Calculated properties

compound, method, remark, result
tetragonal tantalum dioxide (100)/orthorhombic lanthanum rhodate (110) stack, r²SCAN+rVV10, this method failed a lab check: work of separation, work of separation (WoS) 2.39 J m⁻²
"Fm-3m NaBr(110) on Immm RbO(011), fit 3", r²SCAN+rVV10, -, work of separation (WoS) 0.246 J m⁻²; shortest distance across the interface 2.21 Å; interfacial dipole shift 0.665 eV
"Fm-3m Pt(111) on P213 PdGa(100), fit 3", r²SCAN+rVV10, -, work of separation (WoS) 3.42 J m⁻²; shortest distance across the interface 2.40 Å; work function difference (Pt minus PdGa) 1.25 eV
P4/mmm PdHg(101) on R-3m BaTiF6(01-12), r²SCAN+rVV10, this method failed a lab check: work of separation, work of separation (WoS) 0.399 J m⁻²
hexagonal aluminum nitride (11-20)/orthorhombic disilicon dinitride oxide (110) stack, r²SCAN+rVV10, -, work of separation (WoS) 3.59 J m⁻²; shortest distance across the interface 1.73 Å; interfacial dipole shift -0.432 eV
cubic xenon(111)/rhombohedral IGZO(11-20) stack, r²SCAN+rVV10, -, work of separation (WoS) 0.243 J m⁻²; shortest distance across the interface 3.28 Å; interfacial dipole shift -0.545 eV
"cubic vanadium(100)/orthorhombic platinum silicide (100) stack, lattice match 3", r²SCAN+rVV10, -, work of separation (WoS) 4.42 J m⁻²; shortest distance across the interface 2.35 Å; work function difference (V minus PtSi) -1.13 eV
cubic boron nitride (110)/tetragonal germanium dioxide (110) stack, r²SCAN+rVV10, -, work of separation (WoS) 0.198 J m⁻²; shortest distance across the interface 1.47 Å; interfacial dipole shift 0.939 eV